DFT results

## the reaction Al(CH3CH(CH2)CH3)2(N(CH3)2)* → Al(CH3CH(CH2)CH3)(N(CH3)2)* + CH3CH(CH2)CH3* on Al-terminated γ-TiAl(110)
harmonic transition-state theory on rev-vdW-DF2 results
remark: this method missed its lab check on barriers
log10 k_fwd (s⁻¹) at 200 °C: 11.8
log10 k_fwd (s⁻¹) at 300 °C: 12.0
log10 k_fwd (s⁻¹) at 400 °C: 12.0
log10 k_b (s⁻¹ per site, unit coverages) at 300 °C: 7.9
log10 of the reaction probability per incident gas molecule at 300 °C: 0.0

## conversion of adsorbed NH3 and adsorbed iodine into adsorbed NH2 and adsorbed HI on Al/Rh-terminated RhAl(110)
harmonic transition-state theory on r²SCAN+rVV10//rev-vdW-DF2 results
remark: the same calculation in rev-vdW-DF2 missed its lab check on barriers
200 °C forward rate constant per site at unit coverages, log10(k/s⁻¹): -6.7
300 °C forward rate constant per site at unit coverages, log10(k/s⁻¹): -3.5
400 °C forward rate constant per site at unit coverages, log10(k/s⁻¹): -1.2
log10 k_b (s⁻¹ per site, unit coverages) at 300 °C: 12.0

## reaction SiCl3F* → SiCl2F* + Cl* on Ru/Si-terminated CsCl-type RuSi(110)
harmonic transition-state theory on r²SCAN+rVV10//rev-vdW-DF2 results
remark: the same calculation in rev-vdW-DF2 missed its lab check on barriers; DFT didn't follow the whole path
log10 k_fwd (s⁻¹) at 200 °C: 5.1
log10 k_fwd (s⁻¹) at 300 °C: 6.2
log10 k_fwd (s⁻¹) at 400 °C: 7.1
log10 k_b (s⁻¹ per site, unit coverages) at 300 °C: -2.1
log10 of the reaction probability per incident gas molecule at 300 °C: -5.9

## cyclo[C(CH2CH3)(SiCl)CHCHCHCH]* → cyclo[C(CH2CH3)(Si)CHCHCHCH]* + Cl* on the Si-terminated (111) surface of NiSi2
harmonic transition-state theory on RPBE//rev-vdW-DF2 results
log10 k_fwd (s⁻¹) at 200 °C: 4.5
log10 k_fwd (s⁻¹) at 300 °C: 6.2
log10 k_fwd (s⁻¹) at 400 °C: 7.4
log10 k_b (s⁻¹ per site, unit coverages) at 300 °C: 5.7

## reaction RhCp(CO)2* + O* → RhCp(CO)* + CO2* on Rh(111) precovered with 10.2 O per nm², surface cell area 1.57 nm²
harmonic transition-state theory on RPBE//rev-vdW-DF2 results
remark: may be too fast, as any rise to the separated fragments isn't counted
200 °C forward rate constant per site at unit coverages, log10(k/s⁻¹): -0.3
300 °C forward rate constant per site at unit coverages, log10(k/s⁻¹): 2.0
400 °C forward rate constant per site at unit coverages, log10(k/s⁻¹): 3.7

## reaction Ru(C6H6)(chd)* → Ru(chd)* + C6H6* on Ru(0001) precovered with 7.5 O per nm², 1.59 nm² cell, chd: 1,3-cyclohexadiene
harmonic transition-state theory on optB88-vdW//rev-vdW-DF2 results
remark: the same calculation in rev-vdW-DF2 missed its lab check on clean surfaces' barriers; DFT didn't follow the whole path; the saddle is mainly another motion than the bond's breaking; may be too fast, as any rise to the separated fragments isn't counted
log10 k_fwd (s⁻¹) at 200 °C: 1.2
log10 k_fwd (s⁻¹) at 300 °C: 3.1
log10 k_fwd (s⁻¹) at 400 °C: 4.5

## Al(CH2CHCH2)Cl2(a) → Al(CH2CHCH2)Cl(a) + Cl(a) on IrAl(110)-Al/Ir
harmonic transition-state theory on r²SCAN+rVV10//rev-vdW-DF2 results
remark: the same calculation in rev-vdW-DF2 missed its lab check on barriers
log10 k_fwd (s⁻¹) at 200 °C: 9.9
log10 k_fwd (s⁻¹) at 300 °C: 10.4
log10 k_fwd (s⁻¹) at 400 °C: 10.8
log10 k_b (s⁻¹ per site, unit coverages) at 300 °C: 10.3
log10 of the reaction probability per incident gas molecule at 300 °C: 0.0

## the reaction CCHCHCCCHO* + O* → CCHCHCCCO* + OH* on Ir(211)
harmonic transition-state theory on rev-vdW-DF2 results
remark: this method missed its lab check on barriers
200 °C forward rate constant per site at unit coverages, log10(k/s⁻¹): -3.3
300 °C forward rate constant per site at unit coverages, log10(k/s⁻¹): -0.5
400 °C forward rate constant per site at unit coverages, log10(k/s⁻¹): 1.5
log10 k_b (s⁻¹ per site, unit coverages) at 300 °C: 0.1